Computed values

Crystal  Symmetry  System  Theory  Workfunction [eV]  experiment
MoS4Ta  Pm, monoclinic  2D form, 1 layer  r²SCAN+rVV10  6.1  -
MoN2W  P3m1, trigonal  (11-20) facet, 7.3 Å film  PBEsol  4.4  -
CoFeNi  P3m1, trigonal  (11-20) facet, 3.7 Å film  PBEsol  4.5  -
Al2Cd  I4/mmm  (100) surface, 10.6 Å film  PBEsol  4.1  -
MoTe4Ti  C2/m, monoclinic  2D form, 2 layers  rev-vdW-DF2  5.3  -
NbWS4  Cm  sheet, 1 layer  PBE+D3(BJ)  5.8  -
WC-type NW  -  (11-20) facet, 14.3 Å film  WC  4.3  NW (phase not stated): work function = 5 eV
C14 Laves phase Re2Zr  -  (10-10) facet, 13.7 Å film  r2SCAN  3.9  -